monoclinic Ge7C (Cm, No. 8) by LDA -> formation energy from the elements 0.34 eV atom⁻¹